Computed values

Within r2SCAN with HSE06 band edges, Ag vacancy in AgZnPS4 (space group Pna21) (in the growth that favours it most) (remark: further charges may be stable) is found to have an E_form at the VBM (q = +1) of 0.47 eV, an E_form at the VBM (q = 0) of 0.89 eV and an E_form at the VBM (q = -1) of 1.41 eV.